Computed values

## rhombohedral ordered GaP₀.₅As₀.₅(112̄0) (space group R3̄m), 9.8 Å thick
r²SCAN results
electron affinity: 4.2 eV